At the r2SCAN+rVV10 level, the reaction Si-N + H2O → Si-OH + H-N of one molecule with one Si-N bond in hydrogenated amorphous silicon carbonitride (SiCN:H) with 39% H (modelled as Si36N22C28H54) (at one 1.72 Å bond picked as typical, with the attacked Si bonded to 3 N and 1 C, and the leaving N to 1 H and 2 Si at angles of 118° and 128° to the bond, at the transition state) (remark: the glass is a bond-switching model; other bonds change too; leaves out any barrier to the bond's final parting) shows a Bader charge of the attacked Si of 3.02 e, a Bader charge of the leaving N of -1.84 e, a Bader charge of the molecule's O of -1.42 e and a Bader charge of the transferred H of 0.53 e.